Relaxed structures from a DFT study of the reaction N2H4* → 2 NH2* on Ir(211) precovered with 9.1 NH per nm²

They can include metastable forms and reference structures, such as a clean host or a free molecule. Learned potentials proposed many of the starting structures, and made any amorphous part.

A slab (H10Ir72N10), relaxed in rev-vdW-DF2 with the first 36 atoms held:
92
Lattice="10.5678 0 0 -2.1136 10.3543 0 0 0 25" pbc="T T F"
Ir 9.511 0.863 6
Ir 7.397 2.589 6
Ir 5.284 4.314 6
Ir 3.17 6.04 6
Ir 1.057 7.766 6
Ir -1.057 9.492 6
Ir 3.523 0 6.788
Ir 1.409 1.726 6.788
Ir -0.705 3.451 6.788
Ir 7.75 5.177 6.788
Ir 5.636 6.903 6.788
Ir 3.523 8.629 6.788
Ir 5.988 0.863 7.575
Ir 3.875 2.589 7.575
Ir 1.761 4.314 7.575
Ir -0.352 6.04 7.575
Ir 8.102 7.766 7.575
Ir 5.988 9.492 7.575
Ir 0 0 8.363
Ir 8.454 1.726 8.363
Ir 6.341 3.451 8.363
Ir 4.227 5.177 8.363
Ir 2.114 6.903 8.363
Ir 0 8.629 8.363
Ir 2.466 0.863 9.151
Ir 0.352 2.589 9.151
Ir 8.806 4.314 9.151
Ir 6.693 6.04 9.151
Ir 4.579 7.766 9.151
Ir 2.466 9.492 9.151
Ir 7.045 0 9.938
Ir 4.932 1.726 9.938
Ir 2.818 3.451 9.938
Ir 0.705 5.177 9.938
Ir -1.409 6.903 9.938
Ir 7.045 8.629 9.938
Ir 9.499 0.856 10.707
Ir 7.389 2.584 10.716
Ir 5.273 4.301 10.708
Ir 3.168 6.031 10.716
Ir 1.053 7.753 10.707
Ir -1.065 9.481 10.682
Ir 9.863 3.442 11.45
Ir 3.514 8.626 11.45
Ir 1.396 1.709 11.464
Ir 7.752 5.171 11.474
Ir 5.63 6.903 11.473
Ir 1.396 10.338 11.464
Ir 5.987 0.866 12.284
Ir 3.884 2.6 12.307
Ir 1.765 4.314 12.284
Ir -0.361 6.027 12.316
Ir 8.086 7.747 12.301
Ir 5.977 9.48 12.316
Ir 8.445 1.657 13.118
Ir 2.048 6.88 13.118
Ir -0.031 8.656 13.065
Ir -2.08 10.33 13.065
Ir 6.304 3.399 13.151
Ir 4.183 5.13 13.151
Ir 2.438 0.829 13.767
Ir 0.407 2.555 13.774
Ir 2.422 9.538 13.774
Ir 6.743 6.101 13.909
Ir 8.848 4.291 13.951
Ir 4.549 7.801 13.951
Ir 7.036 0.031 14.708
Ir 4.925 1.653 14.715
Ir 2.749 3.43 14.715
Ir 0.736 5.174 14.707
Ir -1.325 7.051 14.717
Ir 7.174 8.74 14.717
N 9.27 2.484 14.772
N 7.045 4.322 14.781
N 4.94 6.041 14.782
N 2.694 7.853 14.773
H 9.082 2.058 15.692
H 6.755 4.057 15.731
H 4.739 5.704 15.732
H 2.313 7.584 15.693
N 4.243 3.039 15.936
N 0.186 6.632 15.923
N 6.461 10.137 15.923
N 5.875 0.693 16.149
N 1.617 4.168 16.149
N 8.219 7.908 16.16
H 8.723 8.527 16.817
H 6.281 1.215 16.942
H 4.039 2.789 16.915
H 2.048 4.67 16.942
H -0.059 6.387 16.894
H 6.27 9.848 16.895
